Calculated properties

- normal spinel Mg2SnO4 (space group Fd-3m, cubic): DFT-PBE conduction-band effective mass 0.24 m_0
- InAlP2 (space group P3m1, trigonal), ε_biax = -3% in the (0001) plane: DFT-PBEsol conduction-band effective mass 0.36 m_0
- CsSbF6 (space group R-3, rhombohedral): PW91 conduction-band effective mass 1.04 m_0
- KAs4O6Br (space group P6/mmm, hexagonal), constrained to the KAs4O6Cl lattice: DFT-r2SCAN conduction-band effective mass 0.39 m_0